Q: What does PET-OMat-S (machine-learned potential) give for IrCuNi2Al4 (space group R-3m, rhombohedral)?
A: The G_VRH is 68.34 GPa, the aggregate Young's modulus Y (VRH) is 179.6 GPa, the elastic tensor component C11 is 277.6 GPa, the elastic tensor component C12 is 116.7 GPa, the elastic tensor component C13 is 87.77 GPa and the elastic tensor component C33 is 310.0 GPa.

Task: estimate the DFT-r2SCAN result for Sr3SnS (space group Pm-3m, cubic).
Answer: G_VRH 25.46 GPa, aggregate Young's modulus Y (VRH) 61.52 GPa, elastic tensor component C11 91.89 GPa, elastic tensor component C12 6.80 GPa and elastic tensor component C44 17.81 GPa

Task: estimate the SOGGA result for HgInAsS (space group R3m, rhombohedral).
Answer: G_VRH 21.50 GPa, aggregate Young's modulus Y (VRH) 57.39 GPa, elastic tensor component C11 90.63 GPa, elastic tensor component C12 41.70 GPa, elastic tensor component C13 38.31 GPa and elastic tensor component C33 102.5 GPa

Task: estimate the DFT-r2SCAN result for RbKHfCl6 (space group I-4, tetragonal).
Answer: G_VRH 5.19 GPa, aggregate Young's modulus Y (VRH) 13.73 GPa, elastic tensor component C11 23.62 GPa, elastic tensor component C12 6.08 GPa and elastic tensor component C13 9.54 GPa

Task: estimate the DFT-PBEsol result for CaSe2 (space group C2/c, monoclinic).
Answer: G_VRH 21.20 GPa, aggregate Young's modulus Y (VRH) 55.18 GPa, polycrystalline Poisson's ratio ν (Hill average) 0.302, polycrystalline P-wave velocity 4.117 km/s and transverse elastic wave velocity in the polycrystal 2.195 km/s

Q: What does DFT-PBEsol give for Ag3TlGa2Te6 (space group I-4)?
A: The G_VRH is 15.62 GPa, the aggregate Young's modulus Y (VRH) is 42.06 GPa, the elastic tensor component C11 is 59.20 GPa, the elastic tensor component C12 is 39.58 GPa, the elastic tensor component C13 is 39.00 GPa and the elastic tensor component C33 is 57.04 GPa.

Q: What does PET-OMAD-S (machine-learned potential) give for Ag2Cu4Pt (space group Imm2, orthorhombic)?
A: The G_VRH is 44.34 GPa, the aggregate Young's modulus Y (VRH) is 121.3 GPa, the polycrystalline Poisson's ratio ν (Hill average) is 0.368, the polycrystalline P-wave velocity is 4.252 km/s, the transverse elastic wave velocity in the polycrystal is 1.945 km/s and the ΘD (elastic) is 274.4 K.

Q: What does PET-OMat-S (machine-learned potential) give for ZrTiCo2 (space group Fm-3m, cubic)?
A: The G_VRH is 51.60 GPa, the aggregate Young's modulus Y (VRH) is 137.5 GPa, the elastic tensor component C11 is 215.1 GPa, the elastic tensor component C12 is 97.11 GPa, the elastic tensor component C44 is 47.19 GPa and the polycrystalline Poisson's ratio ν (Hill average) is 0.332.